DFT results

DFT-HSE06 run on 15R-zinc(II) sulfide, temperature: 500 finished: lattice thermal cond. κ_latt ∥ c (T = 500 K, HSE06, Boltzmann eq.) = 15.04 W/(m K)